DFT results

Compound & Space group & Functional & Remark & Calculated lowest direct bandgap [eV] \\
\hline
ErFe3(BO3)4 & R32 & r2SCAN+U & 4f levels left out & 2.71 \\